rSCAN run on CoIrSi₂ (Pmn2₁, No. 31) (remark: doubtful: it includes the strain energy of another functional's geometry) finished: mixing energy relative to IrSi and CoSi in the Pnma structure = 14.70 meV atom⁻¹